1. Pd6As2Se11 (P1): HSE06 theoretical minimum direct band gap 1.62 eV
2. Tl2CdPdF6 (Fm-3m): r2SCAN theoretical minimum direct band gap 1.82 eV
3. SrZrN2 (#166): HSE06 theoretical minimum direct band gap 1.73 eV
4. LaWO3N (#1): r2SCAN+rVV10 theoretical minimum direct band gap 3.56 eV
5. CdPdCl6 (#146): r2SCAN+rVV10 theoretical minimum direct band gap 1.68 eV
6. ordered Cd0.75Zn0.25S (#215): r2SCANh theoretical minimum direct band gap 2.35 eV, ρ 4.65 g/cm³, energy relative to competing phases 14 meV/atom
7. LuBN2 (#122): HSE06 theoretical minimum direct band gap 2.91 eV
8. LiYS2 (#141): r2SCANh theoretical minimum direct band gap 3.01 eV, ρ 3.23 g/cm³, energy relative to competing phases 6 meV/atom
9. KCoS2 (C2/c): r2SCAN+rVV10 theoretical minimum direct band gap 0.36 eV
10. CsTlHfF6 (#156): HSE06 theoretical minimum direct band gap 7.29 eV
11. cesium tetraiodoaluminate (#11): HSE06 theoretical minimum direct band gap 4.22 eV
12. Ca3Mn2Bi2Te2 (#166): HSE06 theoretical minimum direct band gap 1.62 eV
13. NiCr2GeO6 (#146): r2SCAN+U theoretical minimum direct band gap 2.95 eV
14. Th2HfTe7 (#11): HSE06 theoretical minimum direct band gap 1.13 eV
15. Cs2MgBr4 (#14): HSEsol theoretical minimum direct band gap 5.41 eV, ρ 3.71 g/cm³
16. NaNi2O4 (P21/m): r2SCAN+U theoretical minimum direct band gap 0.57 eV